According to HSE06 with spin-orbit coupling, Ag2HgSnTe3S in Cm has a difference between the minimum direct gap and the fundamental gap (HSE06+SOC) of 0.02 eV.